Computed values

crystal, symmetry, case, method, remark, ¹¹⁵In hyperfine A-tensor eigenvalue with the smallest absolute value [MHz], A(¹¹⁵In) principal value (second largest in magnitude) [MHz], principal ¹¹⁵In hyperfine coupling constant of largest magnitude [MHz]
bixbyite In2O3, Ia-3, "Ni on In's site, charge 0, spin 1/2, on the In site with 6 O at a mean 2.18 Å, about Ci symmetry, nucleus: In with 6 O at 2.14 to 2.27 Å, 3.3 Å from the atom with the most spin, mean of 2 alike", DFT-HSE06, the isotropic part lacks core polarization, -12.7, -14.3, -14.6